Simulation summary

PBEsol on r2SCAN+rVV10 geometries predicts that a ferroelectric o-phase (Pca21) Hf0.5Zr0.5O2 (001) layer between two grounded Ti-terminated TiN (111) contacts (thickness 8 cation planes, ordered alloy, NaCl-type TiN strained to the film, abrupt single-domain model, cubic fluorite as the polarization reference, top interface with 1/6 additional O per outermost cation, polarization up (toward the top)) (remark: the same calculation in HSE06 missed its lab check; sensitive to spin) has an electron barrier (interface that the polarization points away from) of 0.80 eV and an electron barrier (interface that the polarization points toward) of 0.62 eV.

spin-polarized r2SCAN+rVV10 on geometries relaxed without spin gives a ferroelectric o-phase (Pca21) Hf0.5Zr0.5O2 (001) layer between two grounded Ta-terminated TaN (111) contacts (film thickness 10 cation planes, ordered cation arrangement, misfit strain taken up by rock-salt TaN, sharp interfaces, no domain walls, P measured from cubic fluorite) (remark: the same calculation in HSE06 missed its lab check; an electrode reconstructed) an electron barrier (interface that the polarization points away from) of 1.06 eV, an electron barrier (interface that the polarization points toward) of 1.82 eV, a hole barrier (interface that the polarization points away from) of 3.55 eV and a hole barrier (interface that the polarization points toward) of 2.79 eV.

r2SCAN+rVV10 predicts that the Mo(110)/wz-Al0.67Sc0.33N(0001)/Mo(110) heterostructure under short-circuit conditions (8 cation planes thick, ordered alloy with zigzag chains of the rarer cation, bcc Mo strained to fit the film, abrupt single-domain model, with Al in place of all the outermost cations at its top interface, polarized toward the top interface) (remark: the same calculation in HSE06 missed its lab check) has an electron barrier (interface that the polarization points away from) of 0.93 eV, an electron barrier (interface that the polarization points toward) of 1.36 eV, a hole barrier (interface that the polarization points away from) of 2.34 eV and a hole barrier (interface that the polarization points toward) of 1.92 eV.